PdOs2O6 (Immm)
functional: DFT (r2SCAN)
net magnetic moment μ: 0.00 Bohr magnetons per atom